First-principles data

Calculations on gaseous Ga(CH2tBu)Cl2 (name: dichloro(neopentyl)gallium) with binary-encounter-Bethe (BEB) theory on G0W0 levels//ωB97X-D3(BJ) (remark: not checked against measurements) yield an electron-impact total ionization cross section (TICS) at 12 eV of 0.267 Å², an electron-impact total ionization cross section (TICS) at 15 eV of 2.88 Å², an electron-impact total ionization cross section (TICS) at 20 eV of 8.50 Å², an electron-impact total ionization cross section (TICS) at 30 eV of 16.3 Å², an electron-impact total ionization cross section (TICS) at 50 eV of 22.4 Å² and an electron-impact total ionization cross section (TICS) at 70 eV of 23.6 Å².

Calculations on gaseous MoO2Cl2(SMe2) (name: dichloro(dimethyl sulfide)dioxomolybdenum) with binary-encounter-Bethe (BEB) theory on G0W0 levels//ωB97X-D3(BJ) (remark: not checked against measurements) yield an electron-impact total ionization cross section (TICS) at 12 eV of 0.538 Å², an electron-impact total ionization cross section (TICS) at 15 eV of 3.07 Å², an electron-impact total ionization cross section (TICS) at 20 eV of 8.54 Å², an electron-impact total ionization cross section (TICS) at 30 eV of 16.2 Å², an electron-impact total ionization cross section (TICS) at 50 eV of 22.6 Å² and an electron-impact total ionization cross section (TICS) at 70 eV of 24.0 Å².

With binary-encounter-Bethe (BEB) theory on G0W0 levels//ωB97X-D3(BJ), we obtain for gaseous MnOF (name: fluorooxomanganese) (remark: not checked against measurements; spin-contaminated) an electron-impact total ionization cross section (TICS) at 12 eV of 0.0541 Å², an electron-impact total ionization cross section (TICS) at 15 eV of 0.486 Å², an electron-impact total ionization cross section (TICS) at 20 eV of 1.73 Å², an electron-impact total ionization cross section (TICS) at 30 eV of 3.53 Å², an electron-impact total ionization cross section (TICS) at 50 eV of 5.34 Å² and an electron-impact total ionization cross section (TICS) at 70 eV of 6.06 Å².

Calculations on gaseous IrO3 (name: iridium trioxide) with binary-encounter-Bethe (BEB) theory on G0W0 levels//ωB97X-D3(BJ) (remark: not checked against measurements) yield an electron-impact total ionization cross section (TICS) at 12 eV of 0.0581 Å², an electron-impact total ionization cross section (TICS) at 15 eV of 0.674 Å², an electron-impact total ionization cross section (TICS) at 20 eV of 2.44 Å², an electron-impact total ionization cross section (TICS) at 30 eV of 5.29 Å², an electron-impact total ionization cross section (TICS) at 50 eV of 8.05 Å² and an electron-impact total ionization cross section (TICS) at 70 eV of 8.98 Å².

With binary-encounter-Bethe (BEB) theory on G0W0 levels//ωB97X-D3(BJ), we obtain for gaseous SiMeCl3 (name: trichloro(methyl)silane) (remark: not checked against measurements) an electron-impact total ionization cross section (TICS) at 12 eV of 0.0263 Å², an electron-impact total ionization cross section (TICS) at 15 eV of 1.66 Å², an electron-impact total ionization cross section (TICS) at 20 eV of 5.58 Å², an electron-impact total ionization cross section (TICS) at 30 eV of 10.9 Å², an electron-impact total ionization cross section (TICS) at 50 eV of 15.1 Å² and an electron-impact total ionization cross section (TICS) at 70 eV of 15.8 Å².

With binary-encounter-Bethe (BEB) theory on G0W0 levels//ωB97X-D3(BJ), we obtain for gaseous MoO2Cl2(AsH3) (name: (arsine)dichlorodioxomolybdenum) (remark: not checked against measurements) an electron-impact total ionization cross section (TICS) at 12 eV of 0.270 Å², an electron-impact total ionization cross section (TICS) at 15 eV of 2.25 Å², an electron-impact total ionization cross section (TICS) at 20 eV of 6.80 Å², an electron-impact total ionization cross section (TICS) at 30 eV of 12.9 Å², an electron-impact total ionization cross section (TICS) at 50 eV of 17.8 Å² and an electron-impact total ionization cross section (TICS) at 70 eV of 18.9 Å².

With binary-encounter-Bethe (BEB) theory on G0W0 levels//ωB97X-D3(BJ), we obtain for gaseous COBr2 (name: carbonyl bromide) (remark: not checked against measurements) an electron-impact total ionization cross section (TICS) at 12 eV of 0.211 Å², an electron-impact total ionization cross section (TICS) at 15 eV of 1.75 Å², an electron-impact total ionization cross section (TICS) at 20 eV of 4.24 Å², an electron-impact total ionization cross section (TICS) at 30 eV of 7.70 Å², an electron-impact total ionization cross section (TICS) at 50 eV of 10.5 Å² and an electron-impact total ionization cross section (TICS) at 70 eV of 11.0 Å².

Calculations on gaseous GeHF2 (name: difluorogermyl radical) with binary-encounter-Bethe (BEB) theory on G0W0 levels//ωB97X-D3(BJ) (remark: not checked against measurements) yield an electron-impact total ionization cross section (TICS) at 12 eV of 0.102 Å², an electron-impact total ionization cross section (TICS) at 15 eV of 0.322 Å², an electron-impact total ionization cross section (TICS) at 20 eV of 1.35 Å², an electron-impact total ionization cross section (TICS) at 30 eV of 3.18 Å², an electron-impact total ionization cross section (TICS) at 50 eV of 4.91 Å² and an electron-impact total ionization cross section (TICS) at 70 eV of 5.52 Å².

With binary-encounter-Bethe (BEB) theory on G0W0 levels//ωB97X-D3(BJ), we obtain for gaseous BF (name: boron monofluoride) (remark: not checked against measurements) an electron-impact total ionization cross section (TICS) at 12 eV of 0.0985 Å², an electron-impact total ionization cross section (TICS) at 15 eV of 0.425 Å², an electron-impact total ionization cross section (TICS) at 20 eV of 0.900 Å², an electron-impact total ionization cross section (TICS) at 30 eV of 1.79 Å², an electron-impact total ionization cross section (TICS) at 50 eV of 2.60 Å² and an electron-impact total ionization cross section (TICS) at 70 eV of 2.86 Å².

Calculations on gaseous SO2Cl (name: chlorodioxosulfur) with binary-encounter-Bethe (BEB) theory on G0W0 levels//ωB97X-D3(BJ) (remark: not checked against measurements) yield an electron-impact total ionization cross section (TICS) at 12 eV of 0.0312 Å², an electron-impact total ionization cross section (TICS) at 15 eV of 0.592 Å², an electron-impact total ionization cross section (TICS) at 20 eV of 2.28 Å², an electron-impact total ionization cross section (TICS) at 30 eV of 5.10 Å², an electron-impact total ionization cross section (TICS) at 50 eV of 7.79 Å² and an electron-impact total ionization cross section (TICS) at 70 eV of 8.60 Å².